Computed values

amorphous InGaZnO4 quenched at 270 K/ps, 11 O atoms (those within 4 Å of the defect) at interstitial H (charge -1; as H on metal; nearest metals Ga at 1.6 Å, Zn at 3.0 Å, In at 3.0 Å, Zn at 3.1 Å and Ga at 3.2 Å)
functional: r2SCAN
remark: not checked against measurements; a learned potential made the glass; usually not the lowest form at this charge; includes a lasting rearrangement of the glass; without the cell's charged background, about 0.2 eV higher per unit of positive charge
mean O 1s ΔBE (initial state, same atoms, defective minus defect-free): 0.00 eV